DFT results

formula  system  method  remark  result
Re_6 on hydroxylated α-Al2O3(0001) (15.3 bridging OH nm⁻²)  lowest-energy structure found, unreacted with the surface  r2SCAN+rVV10  this method missed its lab check; rests on an intact structure that is metastable against reacting with the surface  Eb = [n E_adatom/slab − E_cluster/slab − (n − 1) E_slab]/n 3.77 eV; single-atom removal energy, referenced to an isolated adatom on the surface 6.01 eV; energy per atom above the bulk-metal reference 3.41 eV; binding energy per atom relative to free atoms (positive = bound) 4.55 eV; fragmentation energy, N → 4 + 2 atoms, both fragments adsorbed 7.61 eV; fragmentation energy, N → 3 + 3 atoms, both fragments adsorbed 8.24 eV
Re5 cluster on Ti(0001)  lowest-energy structure found, unreacted with the surface  r2SCAN+rVV10  this method missed its lab check; the slab's magnetism may be an artefact  Eb = [n E_adatom/slab − E_cluster/slab − (n − 1) E_slab]/n 0.61 eV; single-atom removal energy, referenced to an isolated adatom on the surface 0.86 eV; energy per atom above the bulk-metal reference 1.14 eV; binding energy per atom relative to free atoms (positive = bound) 6.82 eV; fragmentation energy, N → 3 + 2 atoms, both fragments adsorbed 1.56 eV
Ti_5 on single-layer WS2  lowest-energy structure found, unreacted with the surface  r2SCAN+rVV10  this method missed its lab check; the intact adatom is only metastable; rests on an intact structure that is metastable against reacting with the surface  Eb = [n E_adatom/slab − E_cluster/slab − (n − 1) E_slab]/n 1.32 eV; single-atom removal energy, referenced to an isolated adatom on the surface 1.66 eV
2-atom Zn cluster on bare β-Si3N4(0001)  lowest-energy structure found, unreacted with the surface  PBEsol  the same calculation in r2SCAN+rVV10 missed its lab check; the intact adatom is only metastable; the surface is metastable, as it has a lower form; the flat form isn't level  Eb = [n E_adatom/slab − E_cluster/slab − (n − 1) E_slab]/n -0.07 eV; single-atom removal energy, referenced to an isolated adatom on the surface -0.13 eV
Au_3 cluster on Si(111):H with each top-layer Si atom bonded to one H  lowest energy found, reactions with the surface allowed  r2SCAN+rVV10  this method missed its lab check; it reacts with the surface, and a lower structure may well be missing  Eb = [n E_adatom/slab − E_cluster/slab − (n − 1) E_slab]/n 1.00 eV
In_n cluster (n = 5) adsorbed on a 1T-phase SnS2 monolayer  lowest-energy structure found, unreacted with the surface  rev-vdW-DF2  the same calculation in r2SCAN+rVV10 missed its lab check  Eb = [n E_adatom/slab − E_cluster/slab − (n − 1) E_slab]/n -0.23 eV; binding energy per atom relative to free atoms (positive = bound) 2.32 eV
a 3-atom Ta cluster on bare GaN(10-10)  lowest form found, unreacted with the surface  rev-vdW-DF2  the same calculation in r2SCAN+rVV10 missed its lab check; the intact adatom is only metastable; rests on an intact structure that is metastable against reacting with the surface; the flat form isn't level  Eb = [n E_adatom/slab − E_cluster/slab − (n − 1) E_slab]/n -0.02 eV; single-atom removal energy, referenced to an isolated adatom on the surface 0.69 eV
MgO(100)-supported Nb_2 cluster (bare support)  lowest-energy structure found, unreacted with the surface  PBEsol  the same calculation in r2SCAN+rVV10 missed its lab check; a cluster changed between flat and heaped in this method; the heaped form may be barely stable, or a saddle  Eb = [n E_adatom/slab − E_cluster/slab − (n − 1) E_slab]/n 2.29 eV; single-atom removal energy, referenced to an isolated adatom on the surface 4.58 eV; energy per atom above the bulk-metal reference 3.68 eV
RuO2(110)-supported Ag_3 cluster (bare support)  lowest-energy structure found, unreacted with the surface  r2SCAN+rVV10  this method missed its lab check; the slab's magnetism may be an artefact  Eb = [n E_adatom/slab − E_cluster/slab − (n − 1) E_slab]/n 0.73 eV; single-atom removal energy, referenced to an isolated adatom on the surface 1.00 eV; energy per atom above the bulk-metal reference 0.73 eV; binding energy per atom relative to free atoms (positive = bound) 2.44 eV
In_5 on Mo(110)-(2×1)-O (0.5 ML, threefold hollow sites)  lowest-energy structure found, unreacted with the surface  PBEsol  the same calculation in r2SCAN+rVV10 missed its lab check; a larger cell may hold a lower, longer shape  Eb = [n E_adatom/slab − E_cluster/slab − (n − 1) E_slab]/n 0.06 eV; single-atom removal energy, referenced to an isolated adatom on the surface 0.10 eV; binding energy per atom relative to free atoms (positive = bound) 2.79 eV; fragmentation energy, N → 3 + 2 atoms, both fragments adsorbed -0.16 eV
Mg_2 cluster on the clean Ta-terminated θ-TaN(0001) surface  lowest-energy structure found, unreacted with the surface  r2SCAN+rVV10  this method missed its lab check; the program warned about an electronic state; the slab's magnetism may be an artefact  Eb = [n E_adatom/slab − E_cluster/slab − (n − 1) E_slab]/n -0.12 eV; single-atom removal energy, referenced to an isolated adatom on the surface -0.23 eV; energy per atom above the bulk-metal reference -0.71 eV; binding energy per atom relative to free atoms (positive = bound) 2.52 eV
supported Mg6 cluster on low-cristobalite SiO2(101) covered with OSiMe3 at 2.4 groups/nm² and OH at 2.4 groups/nm²  lowest-energy structure found, unreacted with the surface  rev-vdW-DF2  the same calculation in r2SCAN+rVV10 missed its lab check; an atom lies within the surface; may include a change of the surface itself; includes the cost of raising sunken adatoms to the surface; rests on an intact structure that is metastable against reacting with the surface  Eb = [n E_adatom/slab − E_cluster/slab − (n − 1) E_slab]/n 0.24 eV; single-atom removal energy, referenced to an isolated adatom on the surface 0.36 eV